According to r2SCAN meta-GGA, Lu2RbCl6 (Fm-3m) has a V/N of 31 Å³ per atom.
According to r2SCAN meta-GGA, Sn2Ir2Mg (P-3m1) has a V/N of 19 Å³ per atom.